DFT results

HSEsol run on Mn2MgSeTe2 (Immm, no. 71) (remark: not the ground state) finished: maximum local spin moment = 4.593 μ_B
MACE-MPA-0 (machine-learned potential) run on AuRu4Ta (F-43m, no. 216) finished: frequency of the lowest Γ-point optical mode (negative values denote imaginary frequencies) = -70.32 cm^-1
HSE06 hybrid DFT run on Ba3ZnO4 (Amm2) finished: unit cell dimension b = 9.878 angstrom, cell parameter along the c axis = 8.954 angstrom, mass density = 5.065 g/cm3, average nearest-neighbor distance = 2.275 angstrom
DFT (PBEsol) run on Pd9MnV2 (P4/mmm, no. 123), with the lattice vectors of Nb2MnPd9 finished: electronic density of states near the Fermi level (within about 0.4 eV) = 0.900 states/eV per atom, spin polarization P close to the Fermi level = 46.49 %, Voigt–Reuss–Hill shear modulus = 77.21 GPa, polycrystalline Young's modulus (Hill) = 199.3 GPa, elastic constant C11 = 229.6 GPa, elastic constant C12 = 124.5 GPa
HSE06 hybrid DFT run on CdAg2GeSe3Te (Cm, no. 8) finished: smallest first-neighbour distance of silver = 2.651 angstrom, maximum first-shell bond length around silver = 2.776 angstrom
optB88-vdW run on UCs2O4 (I4/mmm, no. 139), +2.25% (001) biaxial strain, out-of-plane dimension fixed finished: calculated Eg^dir = 1.768 eV
TASK run on CsClF6 (R-3m, no. 166) finished: calculated band gap = 4.04 eV
r2SCAN meta-GGA run on Ba4CuNiF12 (C2/m) finished: net magnetization = 0.10 μB/atom